[r2SCAN meta-GGA] a-InGaZnO (In:Ga:Zn = 1:1:4), Zn atom (bonded to 4 O at 1.92 to 2.07 Å), quenched structure 4, no defects (remark: such values missed their lab check; a learned potential made the glass; the sign means little, as η is near 1): ⁶⁷Zn quadrupolar coupling constant C_Q = -19.9 MHz, EFG asymmetry parameter η = 0.92